Calculated properties

[r2SCAN+rVV10] BaGa2Te4 in #66 (remark: without LO-TO splitting): highest phonon wavenumber at q = 0 (without LO–TO splitting) = 237 cm^-1
[HSE] CsBrF4 in #140: V/N = 23.3 A^3/atom
[r²SCAN] Na2Pt2B in #55: density ρ = 9.33 g cm⁻³, ΔE vs. competing phases = -85 meV/atom, crystal binding energy relative to isolated atoms = 4.37 eV per atom, Fermi-level density of states = 0.15 per eV per atom
[r²SCAN] CaZn3Ga2 in P6/mmm: energy width of the hyperbolic regime = 0.00 eV, chroma C* = 3, perceptual lightness L* = 88, a* (CIE 1976 L*a*b*) = 0.00, b* value = 3, minimum plasma frequency over polarization directions = 6.08 eV
[r2SCAN+rVV10, from the optical spectrum] CaAgI in #164: ωp,intra = 2.99 eV
[r²SCAN] Hg5O2 in #2, temperature: 600, doping: 20: inertial (conductivity) effective mass at 600 K with 10²⁰ electrons/cm³ = 0.25 m0, n-type Nv*K* at 600 K and a carrier density of 10²⁰ cm⁻³ = 1.2, p-type conductivity mass at 600 K and a doping level of 10²⁰ cm⁻³ = 0.86 m0, complexity factor (p-type, 10²⁰ carriers/cm³, 600 K) = 5.7, maximum p-type power factor along the best axis at 600 K (τ = 10 fs) = 93.3 μW/(cm K²)
[vdW-DF3-opt2] PbFCl-type CaBrF in #129: magnetic moment = 0.00 Bohr magnetons per atom
[r²SCAN] NbP2 in C2/m: plasmonic FOM (−Re ε/Im ε) at 633 nm = 0.00, power reflection coefficient at 633 nm = 48 %, daylight transmittance at a film thickness of 10 nm = 22 %, reflectance contrast between polarisations at 633 nm = 2 points, mean imaginary relative permittivity ε″ due to interband transitions in the 800–2500 nm range = 14.0, spectrally averaged (700–1350 nm) volume-normalised absorption of a small nanosphere in water = 2.6 μm² per μm³
[r²SCAN] LaBiNb2O8 in #5: high-frequency relative permittivity = 5.28, min ω_opt(Γ) = 70 cm^-1, maximum phonon frequency ω_max at Γ (with NAC) = 803 cm^-1, mean polar phonon frequency = 97 cm^-1
[Boltzmann equation in PET-MAD (on a structure that the potential relaxed and DFT didn't)] La2ThO4Se in #123, temperature: 300: phonon mean free path at 50% cumulative lattice thermal conductivity at 300 K (BTE, machine-learning potential) = 15.3 nm
[r²SCAN] LaReH9 in P-6m2: V/N = 8.3 A^3/atom
[r2SCAN+rVV10] BaSb3 in Pm-3m: energy width of the hyperbolic regime = 0.00 eV, chroma C* = 9, perceptual lightness L* = 89, a* (CIE 1976 L*a*b*) = 1, b* value = 9, minimum plasma frequency over polarization directions = 6.57 eV
[r²SCAN] MgHfAs2 in #166: density ρ = 7.14 g cm⁻³, Fermi-level density of states = 0.147 per eV per atom
[r2SCAN+rVV10] LiSr2GeN2 in #11: density ρ = 4.32 g cm⁻³, ΔE vs. competing phases = 24 meV/atom, crystal binding energy relative to isolated atoms = 3.95 eV per atom, Fermi-level density of states = 0.08 per eV per atom
[r²SCAN] NaBaIrH6 in #216: static dielectric constant κ = 9.3
[G0W0 with spin-orbit coupling] CsAgTe in #51: computed band gap = 2.79 eV
[r²SCAN] SiP in #225: magnetic moment = 0.00 Bohr magnetons per atom
[the Bethe-Salpeter equation (on r2SCAN's bands, from G0W0's gap)] RbH2PO4 in P1, gap: G0W0: computed lowest dipole-allowed excitonic transition energy (using the G_0W_0 gap) = 8.11 eV
[r²SCAN] Mg2PdSb in #225: enthalpy of formation = -0.36 eV per atom
[r2SCAN, of the electrons alone, at long wavelengths] CaTa2O6 in #147: refractive index n = 1.986, birefringence = 0.329
[HSE] Cs2LaAcO4 in P-3m1 (remark: without LO-TO splitting): highest phonon wavenumber at q = 0 (without LO–TO splitting) = 423 cm^-1
[HSE] HgBe2S3 in Cmc21: V/N = 17.3 A^3/atom
[r²SCAN] AcRuSi in #129 (remark: the magnetic order is undecided): maximum atomic magnetic moment μ_max = 0.02 μ_B, magnetisation μ0M = 0.02 T, magnitude of the spin polarization at the Fermi level = 4 %
[r2SCAN+rVV10] Cs2PdBi2 in #63: static dielectric constant κ = 13.4
[LAK] NaZnP in #194: computed direct band gap = 1.95 eV
[strained cells' levels (r2SCAN, without spin-orbit coupling)] NaInS2 in #166, temperature: 300, bands: hse06, carriers: holes, doping: 19: DP constant for holes = 2.1 eV
[r²SCAN] NaYTe2 in R-3m: orientation-averaged dn/dp = 29.22 10⁻³ per GPa, stress-optical constant C_max = 9.57 per TPa, maximum acousto-optic figure of merit M2 for longitudinal waves = 41.02 10⁻¹⁵ s³/kg, Brillouin figure (n⁷p²/ρv)_max = 795.1 10⁻⁹ m² s/kg
[r²SCAN] K4MgCr3O12 in #147: enthalpy of formation = -2.18 eV per atom
[GGA-PBE] Ti3MoC4 in #47: magnetic moment = 0.00 Bohr magnetons per atom
[r2SCAN+rVV10] KBaP in #194: V/N = 30.9 A^3/atom
[r²SCAN] YSeI in #59: electron density-of-states effective mass = 2.73 m0, minimum directional electron effective mass = 0.77 m0, largest principal value of the conduction-band effective mass tensor = 1.86 m0, interband spacing to the next-higher band at the electron band edge = 0.08 eV, DOS effective mass md* for holes = 1.52 m0, hole effective mass in the lightest direction = 0.74 m0
[GGA-PBE] Ca6Tl5F2 in #139: magnetic moment = 0.00 Bohr magnetons per atom